Simulation summary

We ran DFT (PBE) on Hf substituting for La in CaCu5-type LaCu5 (P6/mmm) (25% Hf) and found that its density of states N(E) averaged over approximately EF ± 0.4 eV is 0.604 states/eV per atom.
We ran DFT (PBEsol) on NiMn (P4/mmm) (remark: doubtful) and found that its density of states N(E) averaged over approximately EF ± 0.4 eV is 0.961 states/eV per atom.
We ran AM05 on an Al substitutional on Si in ZnSiSb2 (R3m) (substitution level 1/13) and found that its density of states N(E) averaged over approximately EF ± 0.4 eV is 0.215 states/eV per atom.
When a neutral Al vacancy defect in fluorite-type Al2Cu (Fm-3m) (supercell size: 24 atoms) is calculated with PBEsol+D3(BJ), the density of states N(E) averaged over approximately EF ± 0.4 eV is 0.335 states/eV per atom.
We ran vdW-DF-cx on a Cl substitutional on S in AgGaOS (Pmm2) (with 25% chlorine) and found that its density of states N(E) averaged over approximately EF ± 0.4 eV is 0.141 states/eV per atom.
When Sb substituting for Nb in TaNbC2 (P-3m1) (25% Sb) is calculated with RPBE, the density of states N(E) averaged over approximately EF ± 0.4 eV is 0.365 states/eV per atom.
When L12 Pd3Pt (Pm-3m) is calculated with rSCAN (remark: doubtful), the density of states N(E) averaged over approximately EF ± 0.4 eV is 1.532 states/eV per atom.
We ran DFT-LDA on a neutral Se vacancy defect (next to 3 Ti) in TiSnSe4 (P-3m1) (supercell size: 24 atoms) and found that its density of states N(E) averaged over approximately EF ± 0.4 eV is 0.402 states/eV per atom.
We ran DFT (r2SCAN) on neutral B in an interstitial position in ZrTi3N4 (Cmmm) (supercell size: 32 atoms) and found that its density of states N(E) averaged over approximately EF ± 0.4 eV is 0.364 states/eV per atom.
When a Bi substitutional on Te in a sheet of ZrSeTe (-2% in-plane biaxial strain, 25% Bi doping) is calculated with DFT (PBEsol), the density of states N(E) averaged over approximately EF ± 0.4 eV is 0.375 states/eV per atom.
When a neutral Te vacancy defect (3-fold site) in AuBiTe4 (P2/m) (supercell size: 24 atoms) is calculated with DFT-LDA, the density of states N(E) averaged over approximately EF ± 0.4 eV is 0.425 states/eV per atom.
When NbWS3Se (P1) is calculated with rVV10, the density of states N(E) averaged over approximately EF ± 0.4 eV is 0.498 states/eV per atom.
When MnIn2O4 (Fd-3m) is calculated with DFT (PBEsol) (remark: not the ground state; doubtful), the density of states N(E) averaged over approximately EF ± 0.4 eV is 0.039 states/eV per atom and the spin polarization ratio near the Fermi energy is 75.90 %.
When CsCl-type CuPd is calculated with DFT (r2SCAN) (remark: doubtful), the density of states N(E) averaged over approximately EF ± 0.4 eV is 0.581 states/eV per atom.
We ran DFT (r2SCAN) on Sb substituting for Ge (site 1 of 4) in PbSi4CGe4 (Imm2) (12.5% Sb) and found that its density of states N(E) averaged over approximately EF ± 0.4 eV is 0.154 states/eV per atom.
When a neutral C vacancy in Si5C (Imm2) (30-atom cell) is calculated with DFT (PBEsol) (remark: doubtful: the average over energy may be far from the value at the Fermi level itself, and can even change the other way), the density of states N(E) averaged over approximately EF ± 0.4 eV is 0.139 states/eV per atom.
We ran DFT (PBE) on Cu2MnPtS4 (Fmm2) and found that its density of states N(E) averaged over approximately EF ± 0.4 eV is 0.561 states/eV per atom, its spin polarization ratio near the Fermi energy is 19.76 % and its highest spin magnetic moment among all atomic sites is 2.142 μ_B.
When TaWMoP3 (Amm2) is calculated with DFT-LDA, the density of states N(E) averaged over approximately EF ± 0.4 eV is 0.401 states/eV per atom.
When TaSnSe4 (P-3m1) is calculated with PBE+D3(BJ), the density of states N(E) averaged over approximately EF ± 0.4 eV is 0.312 states/eV per atom.
When a Ga substitutional on Cu in Cu3Au-type Cu3Pt (substitution level 1/24) is calculated with DFT (PBE), the density of states N(E) averaged over approximately EF ± 0.4 eV is 0.327 states/eV per atom.
When a Li substitutional on Ni (next to 4 Co, 4 Fe and 4 Ni) in Fe2Co3Ni3 (P-4m2) (with 8.33% lithium) is calculated with optB88-vdW, the density of states N(E) averaged over approximately EF ± 0.4 eV is 0.901 states/eV per atom, the spin polarization ratio near the Fermi energy is -38.66 %, the net spin magnetization integrated over the cell is 45.41 μ_B and the highest spin magnetic moment among all atomic sites is 2.622 μ_B.
We ran optB88-vdW on WZrMo2Se8 (Pmm2) and found that its density of states N(E) averaged over approximately EF ± 0.4 eV is 0.349 states/eV per atom.
We ran DFT (PBE) on Ir3Ge7-type Mo3Sb7 (remark: doubtful) and found that its density of states N(E) averaged over approximately EF ± 0.4 eV is 0.720 states/eV per atom.
When an In substitutional on Bi in Sr4Bi3 (I-43d) (with 16.7% indium) is calculated with DFT-LDA, the density of states N(E) averaged over approximately EF ± 0.4 eV is 0.544 states/eV per atom.
When full-Heusler TiRu2Al is calculated with rev-vdW-DF2 (remark: doubtful), the density of states N(E) averaged over approximately EF ± 0.4 eV is 0.734 states/eV per atom.
When a Bi substitutional on Se (next to 3 Mo) in TaMoSe4 (P-6m2) (substitution level 1/16) is calculated with PBE+D3(BJ) (remark: doubtful), the density of states N(E) averaged over approximately EF ± 0.4 eV is 0.510 states/eV per atom.
We ran DFT (PBE) on a Ta substitutional on Zr in ZrWAlC (P-6m2) (substitution level 1/8) and found that its density of states N(E) averaged over approximately EF ± 0.4 eV is 0.491 states/eV per atom.
We ran PBE+D3(BJ) on TaMoS2Se2 (P-6m2) (remark: doubtful) and found that its density of states N(E) averaged over approximately EF ± 0.4 eV is 0.399 states/eV per atom.
We ran DFT (r2SCAN) on Ti2GeSi3 (C222) and found that its density of states N(E) averaged over approximately EF ± 0.4 eV is 0.340 states/eV per atom.
We ran DFT (PBE) on MnFe3 (P4/mmm) and found that its density of states N(E) averaged over approximately EF ± 0.4 eV is 1.153 states/eV per atom, its spin polarization ratio near the Fermi energy is 46.42 % and its highest spin magnetic moment among all atomic sites is 2.083 μ_B.
When neutral C in an interstitial position in A15 Zr3Au (Pm-3n) (supercell size: 32 atoms) is calculated with DFT-LDA, the density of states N(E) averaged over approximately EF ± 0.4 eV is 0.971 states/eV per atom.
We ran DFT (r2SCAN) on a neutral Pd vacancy defect in PdAu (R-3m) (supercell size: 32 atoms) (remark: doubtful) and found that its density of states N(E) averaged over approximately EF ± 0.4 eV is 0.603 states/eV per atom.